compound	symmetry	case	method	remark	result
non-crystalline InGaZnO4	-	O atom (neighbours Ga at 1.91 Å (which has 4 O), In at 2.21 Å (4 O), In at 2.33 Å (6 O), In at 2.42 Å (6 O); 1.95 Å from the defect) at an O vacancy (charge +2; the missing O was bonded to 3 In and 1 Zn; nearest metals In at 2.2 Å, Zn at 2.3 Å, In at 2.4 Å, In at 2.6 Å and Ga at 3.1 Å)	HSE06 ΔSCF on r2SCAN geometries	not checked against measurements; a learned potential made the glass; without the cell's charged background, about 0.2 eV higher per unit of positive charge	ΔBE(O 1s) relative to the O mean in the defect-free film 0.79 eV
bixbyite In2O3	Ia-3, no. 206	Sc-for-In substitution (Sc_In), charge 0, on the In site with 6 O at 2.13 to 2.23 Å, atom: O with 3 In at 2.13 to 2.20 Å and 1 Sc at 2.20 Å, 2.2 Å from the defect	HSE06 ΔSCF on r2SCAN geometries	such values missed their lab check	O 1s core-level shift relative to the perfect crystal -0.11 eV
quartz (SiO2)	P3221, no. 154	vacancy-Zr pair (v_O–Zr_Si), charge +2, atom: O with 1 Si at 1.62 Å and 1 Zr at 1.94 Å, 1.9 Å from the defect	r2SCAN ΔSCF	such values missed their lab check; an unsure alignment	O 1s core-level shift relative to the perfect crystal 0.36 eV; initial-state contribution to the O 1s core-level shift relative to the perfect crystal 1.11 eV
Si(111), with one CH3 on each top Si atom	-	O atom (in H2O, which has no bond to the surface; bonded to 2 H) of reacted H2O2 (split into H2O (with no bond to the surface) and O (on Si)), coverage 0.87 per nm²	PBEsol ΔSCF on r2SCAN+rVV10 geometries	not checked against measurements; other products may be lower; less sure, as electrons probably drifted into a level that the hole pulls down	O 1s core-level shift (CLS) referenced to the O with H and O as bonded neighbors in isolated gas-phase H2O2 -3.09 eV
a-Al2O3-coated a-InGaZnO4	-	O atom (bonded to 3 Al at 1.76 to 1.89 Å; 2.7 Å from the defect's centre; 2.4 Å into the amorphous Al2O3 from the interface) at an O vacancy (charge +2; 2.0 Å into the amorphous Al2O3 from the interface) in a stack	PBEsol ΔSCF on HSE06 geometries	atoms' shifts narrowly missed their lab check; one small model of the interface; includes a wider rearrangement of the stack	O 1s core-level shift relative to the same atom in the defect-free structure 0.09 eV; initial-state contribution to the O 1s core-level shift relative to the same atom without the defect 0.20 eV; final-state relaxation contribution to the O 1s BE shift vs. the same atom with no defect -0.11 eV
Mo(110), with half a layer of O in threefold hollows (2×1)	-	O atom (in CO; bonded to C) of reacted tricarbonyl(1,3-cyclohexadiene)ruthenium (split into C8H8O2Ru (on Mo and O) and CO (on Mo)), coverage 0.89 per nm²	RPBE ΔSCF on r2SCAN+rVV10 geometries	not checked against measurements; other products may be lower	core-level O 1s binding-energy shift (relative to O bonded to C in gaseous Ru(chd)(CO)3, after adding the adsorbate-free surface's work function) -2.84 eV
monoclinic Ga2O3	-	Ga-C pair (Ga_i–C_O), charge +3, on the Ga site with 4 O at 1.84 to 1.87 Å and the O site with 3 Ga at 1.84 to 1.94 Å, atom: O with 1 C at 1.56 Å and 3 Ga at 1.98 to 2.17 Å, 1.6 Å from the defect	HSE06 ΔSCF on r2SCAN geometries	such values missed their lab check	O 1s binding energy shift with respect to the corresponding site in the pristine bulk 2.69 eV; O 1s BE shift referenced to the mean over O sites in the pristine host 2.82 eV
hydroxyl-covered monoclinic HfO2(-111) with OH densities of 2.3 nm⁻² (terminal) and 2.3 nm⁻² (bridging)	-	O atom (in C7H12HfNO; bonded to H and Hf, and to Hf of the surface) of the adsorbed product of the step O-Hf(C5H5)(NMe2)2* + H2O → O-Hf(C5H5)(NMe2)(OH)* + HNMe2 (earlier: HfCp(NMe2)3 binds at O-H and loses NMe2 as HNMe2), θ = 0.76 nm⁻²	PBEsol ΔSCF on r2SCAN+rVV10 geometries	not checked against measurements; the product may have lower forms	O 1s chemical shift referenced to the oxygen atom bonded to 2 H in the free H2O molecule -2.60 eV
TiN(111)/orthorhombic Hf0.5Zr0.5O2/TiN(111) stack	-	O atom (bonded to 2 Hf at 1.99 to 2.10 Å and 1 Zr at 2.13 Å; 3.6 Å into the orthorhombic Hf0.5Zr0.5O2 from the electrode's outer plane that the polarization points away from) in a stack	LAK ΔSCF on r2SCAN geometries	atoms' shifts narrowly missed their lab check; one small model of the interface; the stack's own moments are left out; the shift's zero is unsure by a few tenths of an eV	O 1s binding energy shift with respect to the average peak position in orthorhombic Hf0.5Zr0.5O2 at 3–5.5 Å from the metal -0.04 eV
monoclinic HfO2(001) on amorphous SiO2	-	O atom (bonded to 1 Si at 1.61 Å and 2 Hf at 2.25 to 2.31 Å; 4.6 Å from the defect's centre; 0.2 Å into the monoclinic HfO2 from the interface) at an O vacancy with 2 La in place of 2 Hf beside it (charge -1; spin moment 1 μB; 0.9 Å into the monoclinic HfO2 from the interface) in a stack	PBEsol ΔSCF on HSE06 geometries	atoms' shifts narrowly missed their lab check; one small model of the interface; the mean of any spin-split line; includes a wider rearrangement of the stack	O 1s core-level shift relative to the same atom in the defect-free structure -0.17 eV
o-HfO2(100) on a-Al2O3	-	O atom (bonded to 2 Al at 1.67 to 1.68 Å with an angle of 159°; 2.4 Å into the amorphous Al2O3 from the interface) in a stack	PBEsol ΔSCF on HSE06 geometries	atoms' shifts narrowly missed their lab check; one small model of the interface; the band offset between the layers probably has the wrong sign	O 1s core-level shift relative to the mean binding energy inside orthorhombic HfO2 -0.42 eV; initial-state part of the O 1s shift (relative to the mean line inside the orthorhombic HfO2) -1.38 eV; final-state (screening) part of the O 1s shift (relative to the mean line inside the orthorhombic HfO2) 0.96 eV
non-crystalline Al2O3 carrying 7.2 OH per nm² of surface	-	O atom (bonded to W) of intact adsorbed WOCl4, θ = 0.90 nm⁻²	PBEsol ΔSCF on r2SCAN+rVV10 geometries	not checked against measurements; one small patch, and a learned potential made the glass; the surface is metastable, as it has a lower form; a bond of the surface opens; less sure, as electrons probably drifted into a level that the hole pulls down	O 1s core-electron binding energy shift (ΔCEBE) relative to O bound to W in an isolated WOCl4 molecule -2.34 eV
amorphous In-Ga-Zn oxide (In:Ga:Zn = 1:1:2)	-	O atom (neighbours Ga at 1.84 Å (which has 4 O), Ga at 1.89 Å (5 O), Zn at 1.92 Å (5 O)), defect-free, quenched sample 2	LAK ΔSCF on r2SCAN geometries	not checked against measurements; a learned potential made the glass	ΔBE(O 1s) relative to the O mean in the defect-free film 0.06 eV
SiO2 on Si(001)	-	O atom (bonded to 2 Si at 1.58 to 1.81 Å with an angle of 139°; 0.0 Å from the defect's centre; 4.0 Å into the amorphous SiO2 from the interface) at an O dangling bond (backed by one Si) (charge -1; 4.0 Å into the amorphous SiO2 from the interface) in a stack	HSE06 ΔSCF	atoms' shifts narrowly missed their lab check; one small model of the interface	O 1s core-level shift relative to the same atom in the defect-free structure -2.53 eV
amorphous multicomponent oxide with In, Ga and Zn cations in a mole ratio of 2:3:1	-	O atom (neighbours Ga at 1.87 Å (which has 4 O), Ga at 1.96 Å (4 O), In at 2.18 Å (5 O); 2.03 Å from the defect) at an O vacancy holding one H (charge +1; as H on metal; the missing O was bonded to 1 In, 2 Ga and 1 Zn; nearest metals Ga at 2.0 Å, Ga at 2.2 Å, Zn at 2.2 Å, In at 2.6 Å and Ga at 2.9 Å)	LAK ΔSCF on r2SCAN geometries	not checked against measurements; a learned potential made the glass; includes a lasting rearrangement of the glass; without the cell's charged background, about 0.2 eV higher per unit of positive charge	ΔBE(O 1s) relative to the O mean in the defect-free film 0.69 eV
amorphous GaZnO_x (Ga/Zn = 2/1)	-	O atom (neighbours Ga at 1.90 Å (which has 4 O), Zn at 1.98 Å (4 O), Zn at 2.05 Å (4 O), Zn at 2.10 Å (4 O); 1.75 Å from the defect) at an O vacancy (charge +2; the missing O was bonded to 2 Ga and 2 Zn; nearest metals Ga at 1.8 Å, Zn at 2.3 Å, Zn at 2.6 Å, Ga at 2.6 Å and Zn at 3.0 Å)	HSE06 ΔSCF on r2SCAN geometries	not checked against measurements; a learned potential made the glass; includes a lasting rearrangement of the glass; without the cell's charged background, about 0.2 eV higher per unit of positive charge	ΔBE(O 1s) relative to the O mean in the defect-free film 0.39 eV